Computed values

r²SCAN + transition-state theory with a kT/h prefactor predicts that a Si dangling bond (backed by three Si, a model of the Pb1 centre) near the interface of interface between Si₄O₅N₂ and Si(001) (1.0 Å into the Si from interface 2, total charge 0, reaction: Si• + H2 → Si-H + H) (remark: one path at one site in one model; the released atom ends up bonded, not free; the same calculation in HSE06 missed its lab check) has a lg(kf/s⁻¹), ZPE-corrected, at 125 °C of 2.6, a lg(kf/s⁻¹), ZPE-corrected, at 400 °C of 7.0, a log10 of the ZPE-corrected reverse rate constant in s⁻¹ at 125 °C of 8.2 and a log10 of the ZPE-corrected reverse rate constant in s⁻¹ at 400 °C of 10.4.

RPBE + transition-state theory with a kT/h prefactor gives a Si dangling bond (backed by three C) near the interface of SiO2 on the polar faces of 4H-SiC (0.8 Å into the 4H-SiC from interface 1, the Si face, (0001), of 4H-SiC against SiO2, total charge 0, reaction: Si-H + HCl → Si-Cl + H2) (remark: one path at one site in one model; not checked against measurements) a lg(kf/s⁻¹), ZPE-corrected, at 125 °C of -2.7, a lg(kf/s⁻¹), ZPE-corrected, at 400 °C of 3.9, a log10 of the ZPE-corrected reverse rate constant in s⁻¹ at 125 °C of -1.8 and a log10 of the ZPE-corrected reverse rate constant in s⁻¹ at 400 °C of 4.4.

r²SCAN+rVV10 + transition-state theory with a kT/h prefactor gives a Ge dangling bond (backed by three Ge) near the interface of GeO2 on Ge(001) (0.9 Å into the Ge from interface 1, total charge 0, reaction: Ge-H + H2O → Ge-OH + H2) (remark: one path at one site in one model; not checked against measurements) a lg(kf/s⁻¹), ZPE-corrected, at 125 °C of -7.2 and a lg(kf/s⁻¹), ZPE-corrected, at 400 °C of 1.2.

LC-ωPBE + transition-state theory with a kT/h prefactor predicts that a Si dangling bond (backed by two Si and one Ge, a centre of the Pb family) near the interface of SiO2 on Si0.75Ge0.25(001) strained to Si (0.9 Å into the Si0.75Ge0.25 from interface 1, total charge 0, reaction: Si• + H2O → Si-OH + H) (remark: one path at one site in one model; the released atom ends up bonded, not free; not checked against measurements) has a lg(kf/s⁻¹), ZPE-corrected, at 125 °C of 1.4 and a lg(kf/s⁻¹), ZPE-corrected, at 400 °C of 6.3.